First-principles data

r²SCAN run on Rh4Zn3P (space group I4/mmm) finished: formation energy = -0.5 eV per atom